Computed values

Task: estimate the ωB97X-D3(BJ) result for gaseous Mo(HCOO)Cl3.
Answer: net dipole moment 3.18 D

Q: What does B2GP-PLYP-D3(BJ)//ωB97X-D3(BJ) give for the Cl⁻ + TiCl$_{2}$(OSiH$_{3}$)⁺ ion-pair channel of gas-phase TiCl$_{3}$(OSiH$_{3}$) under electron impact (remark: not checked against measurements)?
A: The thermochemical reaction threshold ΔE(0 K) is 8.71 eV.

Q: What does BEEF-vdW on rescaled rev-vdW-DF2 geometries give for migration of the O atom deeper into NiSi$_{2}$ at its Si-terminated (111) surface (starting at the energetically preferred surface site and ending at the preferred site in the first 2.58 Å below the surface, 2.0 O atoms/nm²) (remark: not checked against measurements)?
A: The overall energy barrier without zero-point correction is 1.87 eV.

Q: What does rev-vdW-DF2 give for CH$_{3}$N(C)CH$_{2}$ adsorbed on the Ir(111) surface?
A: The sum of net atomic Bader charges over the adsorbate is -0.31 e, the work function change upon adsorption at one adsorbate per 1.03 nm² is -1.08 eV and the upper end of the adsorbate's harmonic vibrational spectrum is 3052 cm-1.

Task: estimate the binary-encounter-Bethe (BEB) theory on Hartree-Fock orbitals with an ωB97M-V threshold result for gaseous PH(OH) (name: hydrido(hydroxo)phosphorus) (remark: not checked against measurements).
Answer: Maxwellian electron-impact ionization rate coefficient at T$_{e}$ = 2 eV 2.7e-16 m³/s, Maxwellian electron-impact ionization rate coefficient at T$_{e}$ = 3 eV 1.7e-15 m³/s, Maxwellian electron-impact ionization rate coefficient at T$_{e}$ = 5 eV 9.2e-15 m³/s and Maxwellian electron-impact ionization rate coefficient at T$_{e}$ = 10 eV 4.2e-14 m³/s

Task: estimate the r2SCAN+rVV10//rev-vdW-DF2 result for RhCl(CO)$_{2}$(ads) on O-precovered Rh(111) with an O areal density of 6.0 × 10^14 cm⁻² (1.01 nm² surface supercell) (remark: the same calculation in rev-vdW-DF2 missed its lab check on clean surfaces; the slab's lower magnetic state isn't used).
Answer: adsorption energy ΔE$_{ads}$ (exothermic negative) -2.94 eV and adsorption energy relative to that on the clean surface (positive = destabilized) 1.19 eV

Q: What does B3LYP-D4/C-PCM give for the second transition state in the aqueous cleavage of the Si-N bond of Si(NHSiH3)2(NH2)-NHSiH3 (a cluster model of silicon nitride) by F⁻ (3 further explicit waters, etchant at 1 mol/L, associative path; at this point: H transfer)?
A: The Si-N bond distance (bond to the leaving group) is 1.953 angstrom and the abs(ν$_{imag}$) is 644 cm-1.

Q: What does PBE0-D3(BJ)//ωB97X-D3(BJ) give for the gas-phase dissociative electron attachment e⁻ + HfCl4(CO) → HfCl3(CO) + Cl⁻ (remark: not checked against measurements)?
A: The thermochemical reaction threshold ΔE(0 K) is 0.95 eV.

Task: estimate the r2SCAN+rVV10 result for pseudomorphic Pd/Hf(0001) (2-ML overlayer) (remark: the slab's magnetism may be an artefact).
Answer: work function (WF) 5.05 eV, shortest distance between the first layer and substrate Hf atoms 2.66 angstrom, top-layer spin magnetic moment per atom (Hirshfeld, absolute value) 0.00 μ_B and top-layer d-band centroid relative to the Fermi energy -1.19 eV

Task: estimate the RPBE//rev-vdW-DF2 result for the reaction Sc(cyclo[CCHCHCHCH])Cp2* → ScCp2* + cyclo[CCHCHCHCH]* on Al/Sc-terminated Al3Sc(111) (remark: the surface itself rearranges).
Answer: forward barrier E$_{a}$,fwd, referenced to the adsorbed reactant 0.62 eV

Task: estimate the r2SCAN with semicore states result for an In atom (bonded to 5 O at 2.06 to 2.18 Å) in amorphous InGaZnO4 of low density (5.53 g/cm³) (defect-free, quenched sample 8) (remark: such values missed their lab check, which had only other elements; a learned potential made the glass).
Answer: C_Q (e²qQ/h) of ¹¹⁵In -213 MHz

Q: What does HISS give for a complex of one oxygen vacancy and one added chlorine atom near the boundary between an amorphous Al$_{2}$O$_{3}$ film and bixbyite-phase In$_{2}$O$_{3}$(001) (in bixbyite In$_{2}$O$_{3}$, 0.0 Å from interface 1) (remark: one site in one model; shallow levels aren't counted; includes a wider rearrangement of the stack)?
A: The lowest-energy charge state throughout the gap of In$_{2}$O$_{3}$ (bixbyite) is 1 e.

Task: estimate the GGA-PBEsol result for the band of the Si-Se stretch of SeH bonded to Si (mixed with the motion of the slab's own bonds; one mode per cell) at the reacting site after the step H2Se(g) → SeH* + H* (at the two atoms of one dimer (bare Si and bare Si)) on Si(001)-2×1 with all other surface sites capped by Cl (2.4 nm² supercell) (remark: not checked against measurements; the product may have lower forms; rough, from few k-points).
Answer: I$_{IR}$ per cell (in-plane, x + y) 30 km/mol

Task: estimate the PBE0-D3(BJ) result for gaseous InBr3.
Answer: permanent electric dipole moment 0.01 D, E(HOMO) -8.71 eV, calculated HOMO/LUMO gap, ΔE$_{H}$-L 5.73 eV, zero-point vibrational energy 5.9 kJ/mol, S° at T = 298 K 365 J/(mol K) and ω of the strongest IR band (harmonic) 285 cm-1

Task: estimate the r2SCAN+rVV10 result for one Cs atom on defect-free freestanding single-layer 1H-MoTe$_{2}$ (at the minimum-energy position).
Answer: vertical distance from the sheet midplane 4.86 angstrom, q$_{Bader}$(Cs) 0.87 e and distance of closest approach between Cs and Te atoms 3.72 angstrom

Task: estimate the r2SCAN+rVV10 result for Mo(CO)6 adsorbed on a full inhibitor layer of benzotriazole (bound by benzotriazole + OH* → C6H4N3* + H2O; 2.1 per nm²), less one molecule per cell, on amorphous SiO$_{2}$ film surface with an areal OH density of 4.1/nm² (1.45 nm² surface unit cell) (remark: not checked against measurements; one patch of a glass that a learned potential made; the reference layer relaxed to a lower form; the slab has a lower form).
Answer: molecular ΔE$_{ads}$ (negative for binding) -0.58 eV

Task: estimate the HSE06 result for La-doped polar orthorhombic (Pca2_1) Hf$_{0.5}$Zr$_{0.5}$O$_{2}$ with La on 6.25% of cation sites, compensating vacancies on 1.56% and uncompensated vacancies on 1.56% of the O sites (0 GPa, Hf$_{15}$Zr$_{15}$La$_{2}$O$_{62}$ quasirandom supercell, single configuration) (remark: not checked against measurements).
Answer: unit-cell dimension a 5.283 angstrom, unit-cell parameter b 5.066 angstrom and cell parameter c 5.111 angstrom

Task: estimate the transition-state theory on r2SCAN+rVV10 (no better than guessing on published processes) result for the initial uptake of (cyclopentadienyl)tris(dimethylamido)hafnium after the inhibitor acetylacetone (enol) (100 Pa; a full layer wherever it stays) on clean Ru(0001) vs. amorphous HfO$_{2}$ with 6.7 OH/nm² (precursor partial pressure 10 Pa) (remark: this method missed its lab check on sticking probabilities; first steps on ideal surfaces, not a film's selectivity; one patch of a glass that a learned potential made; the limits are for a further step that takes 1 s or no time; this approach missed its lab check on selectivity; uptake on HfO2 is rough).
Answer: log10 uptake-rate ratio, Ru(0001) over HfO$_{2}$, at 250 °C (lower bound) 18.9, log10 uptake-rate ratio, Ru(0001) over HfO$_{2}$, at 350 °C (lower bound) 15.9, upper limit of log10 of the uptake rate on Ru(0001) over that on HfO$_{2}$ at 250 °C 20.5 and upper limit of log10 of the uptake rate on Ru(0001) over that on HfO$_{2}$ at 350 °C 17.3

Task: estimate the GGA-PBEsol result for Re solute substituting for Al at the edge dislocation with Burgers vector 1/2⟨110⟩ in Al (aluminium) (Fm-3m) (1/2⟨110⟩(111) slip system, dislocation line along ⟨112⟩, one defect every 9.8 Å along the dislocation) (remark: the same calculation in r2SCAN missed its lab check).
Answer: defect–dislocation interaction energy, with attraction counted as positive 0.07 eV

Task: estimate the harmonic transition-state theory on optB88-vdW//rev-vdW-DF2 result for the dissociation of adsorbed CH$_{3}$C(CH)CH$_{2}$ into adsorbed CH$_{3}$C(CH)CH and H on the Al/Ni-terminated NiAl(110) surface (remark: the same calculation in rev-vdW-DF2 missed its lab check on barriers).
Answer: log10 k$_{fwd}$ (s⁻¹) at 200 °C 7.5, log10 k$_{fwd}$ (s⁻¹) at 300 °C 8.5, log10 k$_{fwd}$ (s⁻¹) at 400 °C 9.3 and 300 °C reverse rate constant per site at unit coverages, log10(k/s⁻¹) 7.9

Q: What does r2SCAN with spin–orbit coupling give for CaPt$_{2}$ (P6$_{3}$/mmc) (crystal structure from r2SCAN)?
A: The ρ₀λ product along a (constant mean free path approximation) is 22.8 ×10⁻¹⁶ Ω m², the ρλ along the c axis at constant λ is 31.0 ×10⁻¹⁶ Ω m² and the ρλ (constant λ, from direction-averaged σ) is 25.0 ×10⁻¹⁶ Ω m².

Q: What does GGA-PBEsol give for Ca-substituted perovskite SrTiO$_{3}$ (4 Ca on Sr sites per 8 formula units) (one quasi-random cell, (001) film clamped to the lattice of SrVO3, space group Pm, pseudocubic axes a ≤ b) (remark: the same calculation in r2SCAN+rVV10 missed its lab check; the perovskite cell's tilts and polarity may come from its cation order; for one orientation of the dopants; the cell is polar, so this may be a frozen ferroelectric's response; r2SCAN+rVV10 missed a lab check of how strain shifts anatase's soft mode; omits the quantum motion that keeps real SrTiO3 non-polar)?
A: The soft-mode frequency (E ∥ a) is 95 cm-1, the frequency of the soft mode polarized along b is 38 cm-1, the frequency of the c-polarised soft phonon is 110 cm-1, the fraction of the a-axis ionic permittivity due to the soft mode is 0.24, the soft-mode fraction of the ionic dielectric constant along b is 0.11 and the ratio of the soft-mode dielectric strength to the ionic permittivity along c is 0.18.

Q: What does HISS give for oxygen vacancy in amorphous In–Ga–Zn–O (In:Ga:Zn = 4:2:3) (remark: a learned potential made the glass; not checked against measurements)?
A: The inter-sample standard deviation of the +2/0 thermodynamic charge transition level, between the lowest-energy sites of each charge state is 0.14 eV.

Task: estimate the RPBE-D3//r2SCAN+rVV10 result for atomic Br adsorbed on bare anatase TiO2(101) (coverage 0.86 per nm²) (remark: not checked against measurements).
Answer: adsorbate binding energy E$_{b}$ (more negative = stronger binding) -0.38 eV and adsorption energy relative to ½ Br$_{2}$ 0.73 eV